DFT results

[r2SCAN] IrSr4Ba (space group C2/m, no. 12): quadrupole coupling size (Ir) = 222 MHz, highest NQR line (Ir) = 112 MHz
[r2SCAN] Ir2Eu2GeC (space group Immm, no. 71): quadrupole coupling size (Ir) = 891 MHz, highest NQR line (Ir) = 475 MHz
[r2SCAN] Au3Mg6Sr2 (space group P-62m, no. 189): quadrupole coupling size (Au) = 116 MHz, highest NQR line (Au) = 59.5 MHz
[r2SCAN] Ir2TaTi5 (space group P-4m2, no. 115): quadrupole coupling size (Ir) = 89.1 MHz, highest NQR line (Ir) = 45.0 MHz